First-principles data

1. Sn7Se2Te5 in C2/m, +4.5% shear strain between [100] and [010]: LDA energy relative to the unstrained cell 10.81 meV/atom, shear stress 2.652 GPa
2. Co7Al in Fm-3m, +0.75% uniaxial strain along [001]: MEAM (force field) energy relative to the unstrained cell 0.237 meV/atom, uniaxial stress, positive in tension 0.861 GPa
3. BaSr5SSe3Te2 in Cm, -2.4% uniaxial strain along [100], other dimensions held: SevenNet-0 (machine-learned potential) energy relative to the unstrained cell 4.559 meV/atom, uniaxial stress, positive in tension -1.886 GPa
4. In4GaPAs4 in Imm2, -2.4% uniaxial strain along [010], other dimensions held: BEEF-vdW energy relative to the unstrained cell 4.868 meV/atom, uniaxial stress, positive in tension -2.321 GPa
5. SrCaZrPbO6 in R3, -0.8% uniaxial strain along [1-100]: r2SCAN energy relative to the unstrained cell 0.512 meV/atom, uniaxial stress, positive in tension -1.463 GPa
6. orthorhombic ZnGeN2 in Pna21, +1.5% biaxial strain in the (001) plane: PBEsol energy relative to the unstrained cell 6.089 meV/atom, mean in-plane stress, positive in tension 5.607 GPa
7. CaPd3B in P4mm, +4.5% shear strain between [001] and [110]: PET-OMat-S (machine-learned potential) energy relative to the unstrained cell 0.350 meV/atom, shear stress 0.166 GPa
8. Al3InSe4 in Pm-3m, +0.8% uniaxial strain along [110]: TM energy relative to the unstrained cell 0.147 meV/atom, uniaxial stress, positive in tension 0.233 GPa